DFT results

r2SCAN+rVV10 with independent particles and HSE06's gap gives Cu2CdSiTeSe3 (Cm) a polarization anisotropy of the absorption onset of 0.11 eV, a high-frequency dielectric constant ε_∞ in the independent-particle approximation of 8.14, a photovoltaic efficiency limit for an absorber thickness of 500 nm of 30.3 % and an absorption coefficient at 589 nm of 5.29 per μm.
r2SCAN with independent particles and G0W0's gap predicts that Mg2ScAsSe2 (P3m1) has a polarization anisotropy of the absorption onset of 0.19 eV, a high-frequency dielectric constant ε_∞ in the independent-particle approximation of 7.70, a photovoltaic efficiency limit for an absorber thickness of 500 nm of 4.6 % and an absorption coefficient at 589 nm of 0.00 per μm.
r2SCAN with independent particles and HSE06's gap gives GaAsHBr (P3m1) a polarization anisotropy of the absorption onset of 2.04 eV, a high-frequency dielectric constant ε_∞ in the independent-particle approximation of 5.57, a photovoltaic efficiency limit for an absorber thickness of 500 nm of 22.6 % and an absorption coefficient at 589 nm of 3.53 per μm.
r2SCAN with independent particles and HSE06's gap predicts that Ge7Se8 (Amm2) has a polarization anisotropy of the absorption onset of 0.66 eV, a high-frequency dielectric constant ε_∞ in the independent-particle approximation of 8.96, a photovoltaic efficiency limit for an absorber thickness of 500 nm of 20.4 % and an absorption coefficient at 589 nm of 7.92 per μm.
Experimentally, Fe2O3 (R-3c) has an electronic permittivity of 7 (α, in the basal plane, 298 K, infrared-active phonon modes). r2SCAN+U with independent particles and r2SCAN+U's gap predicts that hematite (diiron trioxide) has a polarization anisotropy of the absorption onset of 0.01 eV, a high-frequency dielectric constant ε_∞ in the independent-particle approximation of 6.39, an absorption coefficient at 589 nm of 0.00 per μm and a photovoltaic efficiency limit for an absorber thickness of 30 nm of 7.7 %.
r2SCAN+U with independent particles and HSE06's gap gives MnPdO4 (P2/c) (gap: HSE06, wavelength: 193, thickness: 500) a polarization anisotropy of the absorption onset of 0.39 eV, an absorption coefficient at 193 nm of 150.15 per μm, a photovoltaic efficiency limit for an absorber thickness of 500 nm of 22.2 % and a high-frequency dielectric constant ε_∞ in the independent-particle approximation of 9.55.
r2SCAN with independent particles and HSE06's gap gives Cu6Ge2HI7 (P3m1) a polarization anisotropy of the absorption onset of 1.74 eV, a high-frequency dielectric constant ε_∞ in the independent-particle approximation of 6.37, a photovoltaic efficiency limit for an absorber thickness of 500 nm of 24.8 % and an absorption coefficient at 589 nm of 1.58 per μm.
r2SCAN+U with independent particles and r2SCAN+U's gap predicts that CdMnO3 (Pnma) has a polarization anisotropy of the absorption onset of 0.17 eV, a high-frequency dielectric constant ε_∞ in the independent-particle approximation of 10.91, an absorption coefficient at 589 nm of 19.01 per μm and a photovoltaic efficiency limit for an absorber thickness of 50 nm of 11.2 %.